Computed values

N1 Zr1 in No. 194, (10-10) facet, thickness t = 8.2 Å by PBEsol → mean nearest-neighbour distance 2.224 Å, film thickness t from the outermost nuclear positions 6.870 Å, smallest interatomic separation 2.190 Å
Ca2N in R-3m, (11-20) surface, 3.6 Å film by PET-OMAD-S (machine-learned potential) → surface energy σ 0.55 J m⁻²